- the reaction Ta(CH3)2(NH)Cl2* → Ta(CH3)2NCl2* + H* on N-terminated ε-TaN(10-11): rev-vdW-DF2 (remark: a reactant or product has no intact minimum) length of the breaking N-H bond in the transition state 1.29 Å, transition-state imaginary-mode wavenumber with immobile slab atoms, sign dropped 1231 1/cm, total net Bader charge of the adsorbed species in the TS geometry -1.34 e
- the reaction Ti(CH3CH(CH3)O)(NH2)* → Ti(CH3CH(CH3)OH)(NH)* on N/Ti-terminated TiN(100): rev-vdW-DF2 length of the breaking N-H bond in the transition state 1.46 Å, O–H distance in the transition state, forming bond 1.17 Å, transition-state imaginary-mode wavenumber with immobile slab atoms, sign dropped 1100 1/cm, total net Bader charge of the adsorbed species in the TS geometry 0.07 e, ZPE correction to the forward barrier -0.14 eV
- elementary step NH3* + O* → NH2* + OH* on Rh(111): rev-vdW-DF2 length of the breaking N-H bond in the transition state 2.11 Å, H–O distance in the transition state, forming bond 0.99 Å, transition-state imaginary-mode wavenumber with immobile slab atoms, sign dropped 164 1/cm, total net Bader charge of the adsorbed species in the TS geometry -0.68 e, ZPE correction to the forward barrier -0.08 eV
- (CH3)3CNH2* → (CH3)3CNH* + H* on the Si-terminated TaSi2(10-12) surface: rev-vdW-DF2 length of the breaking N-H bond in the transition state 1.52 Å, transition-state imaginary-mode wavenumber with immobile slab atoms, sign dropped 1164 1/cm, total net Bader charge of the adsorbed species in the TS geometry -0.64 e, ZPE correction to the forward barrier -0.23 eV